Computed values

Q: What does AM05 give for ordered Mg0.75Cd0.25O (space group P-6m2, no. 187) (remark: without LO-TO splitting)?
A: The highest zone-center phonon frequency is 587 cm⁻¹.

Q: What does hybrid DFT (HSE06) give for Y2CuSn (space group P4/mmm)?
A: The calculated band gap is 0.00 eV.

Q: What does SevenNet-0 (machine-learned potential) give for Au2AgIn (space group I-4m2, no. 119)?
A: The lowest optical phonon at the zone centre (negative if imaginary) is 47.96 cm⁻¹.

Q: What does PET-OMAD-S (machine-learned potential) give for CaPtP (space group P63/mmc, no. 194)?
A: The elastic constant C44 is 35.41 GPa, the Poisson's ratio (Hill average) is 0.298, the longitudinal speed of sound in a polycrystal is 4.510 km/s, the transverse speed of sound in a polycrystal is 2.420 km/s and the elastic Debye temperature is 298.8 K.